- monoclinic Pt2CoNi2Al5 (space group C2/m), +1.6% uniaxial strain along [010], other dimensions held: WC calculated VBM–CBM gap 0.00 eV
- trigonal YInN2 (space group P3m1): PBE calculated VBM–CBM gap 0.63 eV
- tetragonal Li2MnFeO4 (space group I-4m2), -1% uniaxial strain along [110]: PBE calculated VBM–CBM gap 0.00 eV
- Rb2O6BrCl (space group Cm), on the lattice of Cs2O6BrCl: PBE0@PBE calculated VBM–CBM gap 6.53 eV
- cubic Co3RhAl4 (space group Im-3m), -1.5% biaxial strain in the (110) plane: PBEsol calculated VBM–CBM gap 0.00 eV
- GaAl2PAs2 (space group P3m1), +2.25% biaxial strain in the (0001) plane, other dimensions held: GW (G0W0 from PBE) calculated VBM–CBM gap 1.37 eV
- cubic Ba2PbSnO6 (space group Fm-3m): HSE06 calculated VBM–CBM gap 0.85 eV
- orthorhombic CrVO4 (space group Cmmm): PBE calculated VBM–CBM gap 0.00 eV [observed: CrVO4 (phase II): band gap = 2.6 eV]
- Hf2Ti3N5 (space group C2/m), -0.8% biaxial strain in the (001) plane: WC calculated VBM–CBM gap 0.00 eV
- TaWS4 (space group P-6m2), -1% biaxial strain in the (0001) plane: r2SCAN calculated VBM–CBM gap 0.00 eV
- tetragonal SnS2 (space group I4/m): LDA calculated VBM–CBM gap 0.18 eV [observed: SnS2 (P-3m1): band gap = 2.2 eV (n-type)]
- Hf3ZrO8 (space group I-42m): PBE calculated VBM–CBM gap 4.55 eV